DFT results

formula & case & functional & remark & molecular adsorption energy, E(surface + molecule) − E(surface) − E(molecule) [eV] \\
\hline
bare Ru(0001) & bis(cyclopentadienyl)cobalt adsorbed on a full inhibitor layer of acetylacetone (enol) (bound by Hacac → C5H7O2* + ½ H2; 2.5 per nm²), 1.57 nm² cell & rev-vdW-DF2//r²SCAN+rVV10 & not checked against measurements & -0.90 \\
amorphous HfO2 with 6.7 OH per nm² & HfCl4 adsorbed on a full inhibitor layer of CF3COOH (bound by CF3COOH + OH* → C2O2F3* + H2O; 4.2 per nm²), 1.19 nm² cell & rev-vdW-DF2//r²SCAN+rVV10 & not checked against measurements; one patch of a glass that a learned potential made & -0.38 \\
W(110), with half a layer of O in threefold hollows (2×1) & HfCl4 adsorbed on a full inhibitor layer of aniline (bound by aniline → C6H6N* + ½ H2; 3.5 per nm²), less one molecule per cell,, 1.70 nm² cell & optB88-vdW//r²SCAN+rVV10 & not checked against measurements; the inhibitors move aside, over an unknown barrier & -0.88 \\
amorphous SiO$_{2}$ with 4.1 OH/nm² & trimethylgallium adsorbed on a full inhibitor layer of (dimethylamino)trimethylsilane (bound by SiMe3(NMe2) + H* → SiC3H9* + C2H7N; 2.8 per nm²), less one molecule per cell,, supercell area of 1.45 nm² & r²SCAN+rVV10 & not checked against measurements; one patch of a glass that a learned potential made; the slab has a lower form & -0.65 \\
bare TiN(100) & Mo(CO)6 adsorbed on a full inhibitor layer of butanethiol (bound by BuSH → C4H9S* + ½ H2; 5.6 per nm²), less one molecule per cell,, 1.78 nm² cell & optB88-vdW//r²SCAN+rVV10 & not checked against measurements; the reference layer relaxed to a lower form & -0.56 \\
clean Cu(111) surface & HfCl4 adsorbed on a full inhibitor layer of butyltrihydroxysilane (bound by Si(nBu)(OH)3 → SiC4H11O3* + ½ H2; 5.4 per nm²), supercell area of 1.48 nm² & rev-vdW-DF2//r²SCAN+rVV10 & not checked against measurements; the reference layer relaxed to a lower form & -0.22 \\
clean Mo(110) surface & (1,3-cyclohexadiene)(p-cymene)ruthenium adsorbed, supercell area of 1.12 nm² & RPBE//r²SCAN+rVV10 & not checked against measurements; crowded by its periodic images; the adsorbed molecule has a nearly broken bond & -1.30 \\
pristine cubic TaN(100), distorted & pentakis(dimethylamido)tantalum adsorbed on a full inhibitor layer of aniline (bound by aniline → C6H6N* + ½ H2; 3.9 per nm²), supercell area of 1.54 nm² & optB88-vdW//r²SCAN+rVV10 & not checked against measurements; its electronic state is in doubt; the ideal slab's distortion is peculiar to this cell & -0.92 \\
F-terminated amorphous Al$_{2}$O$_{3}$ (7.2 F nm⁻²) & bis(cyclopentadienyl)ruthenium adsorbed, supercell area of 1.11 nm² & r²SCAN+rVV10 & not checked against measurements; one patch of a glass that a learned potential made; the slab has a lower form & -1.03 \\
OH-covered wurtzite CoO(0001) (5.7 bridging OH/nm²) as a model for the native oxide on Co & MoO2Cl2 adsorbed on a full inhibitor layer of butanethiol (bound by BuSH + OH* → C4H9S* + H2O; 5.7 per nm²), less one molecule per cell,, supercell area of 1.40 nm² & rev-vdW-DF2//r²SCAN+rVV10 & not checked against measurements; it binds more strongly between the inhibitors; this method nearly closes the oxide's gap & -0.47 \\
hydroxylated monoclinic ZrO2(-111), with 4.5 bridging OH per nm², carrying the product of Mo(C6H6)2 → Mo(C6H6)* + C6H6 & H2 adsorbed, supercell area of 1.33 nm² & r²SCAN+rVV10 & not checked against measurements; the precursor's own reaction is doubtful & -0.11 \\